Computed values

compound, case, functional, remark, lower limit of log10 of the uptake rate on Si3N4 over that on SiO2 (150 °C), lower limit of log10 of the uptake rate on Si3N4 over that on SiO2 (250 °C), lower limit of log10 of the uptake rate on Si3N4 over that on SiO2 (350 °C), upper limit of log10 of the uptake rate on Si3N4 over that on SiO2 (150 °C), upper limit of log10 of the uptake rate on Si3N4 over that on SiO2 (250 °C), upper limit of log10 of the uptake rate on Si3N4 over that on SiO2 (350 °C)
amorphous Si3N4 with 4.3 NH2 and 4.3 NH per nm² versus amorphous SiO2 with 4.1 OH per nm², "initial uptake of Mo(C6H6)2 with no inhibitor, precursor at 10 Pa", transition-state theory on HSE06-D3(BJ)//r2SCAN+rVV10 (no better than guessing on published processes), "r2SCAN+rVV10 missed its lab check on sticking probabilities; first steps on ideal surfaces, not a film's selectivity; one patch of a glass that a learned potential made; the limits are for a further step that takes 1 s or no time; the slab has a lower form; this approach missed its lab check on selectivity; uptake on Si3N4 may be too low; uptake on SiO2 may be too low", -12.2, -9.8, -8.2, -8.7, -5.2, -2.2